First-principles data

| Compound | Case | Theory | Closest-contact distance between adsorbate Cl and surface S atoms not bonded to each other [Å] | Largest Si-Cl bond length change, adsorbed minus free molecule [Å] |
|---|---|---|---|---|
| SiCl4 on free-standing monolayer MoS2 with 1/16 of the top-layer S atoms removed | coverage 0.72 per nm², intact | r2SCAN+rVV10 | 3.71 | 0.005 |